- amorphous oxide of In and Ga in the atomic ratio 1:5, Ga atom (bonded to 5 O; to 4 O without the defect; 3.80 Å from the defect) at an O vacancy (charge +2; the missing O was bonded to 3 Ga; nearest metals Ga at 2.1 Å, Ga at 2.3 Å, Ga at 2.7 Å, Ga at 2.7 Å and Ga at 3.8 Å): r2SCAN (remark: not checked against measurements; a learned potential made the glass; without the cell's charged background, about 0.2 eV higher per unit of positive charge; with the core hole its sign may differ) Ga 1s XPS binding energy shift (initial-state approximation) referenced to the mean of all Ga sites in the defect-free film 0.14 eV, Ga 1s binding energy shift in the initial-state approximation, relative to the same atom without the defect -0.25 eV
- uncoated RuO2(110) substrate, ordered monolayer of the alcohol C12H26O (R-OH → RO* + H*, R = dodecyl, H* on a surface anion), packing density 5.1 molecules/nm², 2 per supercell: optB88-vdW on rev-vdW-DF2 geometries (remark: not checked against measurements; r2SCAN+rVV10's magnetism here may be an artefact; noisy by about 0.05 eV) work function of the surface without the monolayer 5.75 eV
- surface reaction Ru(CH3C(CH)C(CH2)CH3)(CO)3(ads) → Ru(CO)3(ads) + CH3C(CH)C(CH2)CH3(ads) on RuAl(110) with mixed Al/Ru termination: rev-vdW-DF2 (remark: the barrier may be far too high, as the path may not begin at the reactant's lowest pose) Ru-C bond length in the transition state (breaking bond) 2.62 Å, imaginary frequency of the transition state (magnitude, rigid slab) 117 cm-1, net charge on the adsorbate at the saddle point (Bader partitioning) -1.77 e, change in forward activation energy on including zero-point energy -0.14 eV
- the reaction cyclo[CH(O)CHCHCHCH]* → (Cp)* + O* on Pt(111): r2SCAN+rVV10//rev-vdW-DF2 (remark: the same calculation in rev-vdW-DF2 missed its lab check) activation barrier relative to the adsorbed reactant 1.06 eV
- amorphous In-Ga-Zn oxide (In:Ga:Zn = 3:2:1), O atom (neighbours Ga at 1.92 Å (which has 3 O), In at 2.13 Å (6 O), In at 2.16 Å (5 O); 3.0 Å from the defect) at an O vacancy (charge 0; the missing O was bonded to 3 In and 1 Ga; nearest metals Ga at 1.4 Å, In at 1.8 Å, In at 2.3 Å, In at 2.9 Å and Ga at 3.7 Å): LAK with a full core hole on r2SCAN geometries (remark: such values missed their lab check; a learned potential made the glass; the structure isn't a minimum in HSE06) O K-edge XANES onset shift (same atom, with defect minus without) -0.59 eV, E_centroid(with defect) − E_centroid(without defect) for the same atom's O K-edge absorption 0.23 eV
- clean rutile TiO2(110), ordered monolayer of the sulfonic acid C6H6O3S (R-SO3H → RSO3* + H*, R = phenyl, H* on a surface anion), packing density 3.49 molecules/nm², 2 per supercell: r2SCAN+rVV10 on rev-vdW-DF2 geometries (remark: this kind of calculation missed its lab check; sensitive to the slab's thickness; such changes were mostly too negative) coating-induced vacuum level shift without band bending -1.30 eV
- Si(110) with one Si-H bond per outermost atom, of which 2.4 per nm² are converted to Si-F, recoil ejection of SiF from the surface, single trajectory, recoil energy 10.07 eV, whole SiF group kicked along the outward surface normal, 3 Si–Si bonds to the surface, group's Si atom 1.31 Å below the topmost atom, 1.25 nm² cell, 0 K: r2SCAN molecular dynamics magnetic moment enclosed by the atom-centred spheres of the SiF at a simulation time of 92.09 fs 0.14 μ_B, magnetic moment enclosed by the atom-centred spheres of the SiF at a simulation time of 119.09 fs 0.28 μ_B
- hafnon (hafnium silicate), Ti dopant on a Hf site complexed with a N dopant on an O site, charge 0, spin 1/2, about Cs symmetry, nucleus: Si with 3 O at 1.62 to 1.63 Å and 1 N at 1.73 Å, 1.73 Å from the atom with the most spin: HSE06 ∫(ρ↑ − ρ↓) dV over the atom's Voronoi cell 0.015 electrons, Ns↑ − Ns↓ in the atom's PAW sphere -0.004 electrons, p-projected spin magnetization within the atom's PAW sphere -0.004 electrons, d-orbital spin population in the atom's PAW sphere 0.009 electrons
- hydroxylated, reconstructed SrO-terminated (001) surface of tetragonal SrTiO3, with OH bridging two Sr and lattice OH, after replacing 5.0 OH per nm² by Cl, periodic surface cell, 1.21 nm² in area: r2SCAN+rVV10 (remark: a rebuilt layer, which a real surface needn't reach; from a provisional projection) ⟨ICOHP⟩ of intact Sr–O back bonds before modification (lifted surface Sr bearing 4 added Cl) -0.95 eV, post-modification average ICOHP of the intact back-bonds to O from a raised surface Sr coordinated to 4 added Cl -1.13 eV
- Al(CH3)2Cl adsorbed on Al/Rh-terminated RhAl(110) precovered with 5.9 Cl per nm², 1.01 nm² cell: RPBE//rev-vdW-DF2 (remark: the same calculation in rev-vdW-DF2 missed its lab check on clean surfaces; the layer rearranges into a higher form than its reference, and a lower one may exist; an adsorbed state may be short-lived) adsorption energy (negative values indicate binding) 0.69 eV, weakening of adsorption relative to the clean surface (positive if weaker) 1.25 eV
- amorphous 5:1:3 indium-gallium-zinc oxide, O atom (neighbours Zn at 1.89 Å (which has 4 O), Zn at 2.01 Å (4 O), Zn at 2.02 Å (4 O), In at 2.31 Å (5 O); 3.3 Å from the defect) at an O vacancy (charge +2; the missing O was bonded to 2 In and 2 Zn; nearest metals In at 2.1 Å, Zn at 2.4 Å, In at 2.5 Å, Zn at 2.7 Å and Zn at 2.9 Å): HSE06 on r2SCAN geometries (remark: such values missed their lab check; a learned potential made the glass; includes a lasting rearrangement of the glass) nuclear quadrupole coupling constant C_Q of ¹⁷O 4.45 MHz, asymmetry parameter of the nuclear quadrupole interaction 0.63
- free-standing (001) slab of monoclinic (P21/c) ZrO2 with 6 cation layers, Ba-doped on Zr sites in a 2×1 cell, 1 Ba and 1 O vacancy per 54 Å² cell, bare, dopants in the middle layers: one-shot HSE06 on r2SCAN+rVV10 orbitals and geometries (remark: not checked against measurements; the doped film is only metastable; the k-mesh can miss a band edge) IP (surface with the higher vacuum level) 8.82 eV, ionisation potential referenced to the lower of the two faces' vacuum levels 8.19 eV, electron affinity (E_vac − EC), higher-E_vac face 3.88 eV, electron affinity Eea of the termination with the lower vacuum energy 3.25 eV, computed VBM–CBM gap (counting any surface states) 4.94 eV
- bare hexagonal La2O3(0001) surface, O atom (bonded to H and C, and to La of the surface; donating an H bond to O) of intact adsorbed acetylacetone (enol), surface coverage 0.83 nm⁻²: HSE06 ΔSCF on r2SCAN+rVV10 geometries (remark: not checked against measurements; at best metastable, as a reacted form is lower; a little less sure, as it converged slowly) O 1s binding energy shift referenced to the O bonded to H and C in gas-phase Hacac -1.95 eV
- reaction Si2H6* → 2 SiH3* on Si-terminated PtSi(011) (axes b < a < c) precovered with 17.7 Pt per nm², slab area 1.58 × 10⁻¹⁴ cm² per cell: rev-vdW-DF2 (remark: this method missed its lab check on clean surfaces' barriers; a bond is so stretched that an adsorbate may be little more than its pieces; only an estimate, as no saddle converged; a reactant or product has no intact minimum) reverse activation energy relative to the separately adsorbed products 3.31 eV
- aqueous reaction H3PO4 + Sc(OH)2(NHScCl2(H2O))(H2O) → ScCl2(OP(O)(OH)2)(H2O) + Sc(OH)2(NH2)(H2O), pure water as a continuum only, non-dissociated solutes at 1 mol/L: ωB97M-V/SMD//B3LYP-D4 (remark: checked against only a few measurements) change in Gibbs energy on reaction at 25 °C -75.1 kJ/mol, electronic energy of reaction -78.3 kJ/mol
- gas-phase ligand-exchange reaction RhH2F4 + BH3 → RhH3F3 + BH2F: ωB97X-D3(BJ) reacting B-H bond distance in reactant 2 1.20 Å, MBO(B–H) for the reacting bond in the second reactant 0.98, boron partial charge in reactant 2 (Hirshfeld scheme) 0.18 e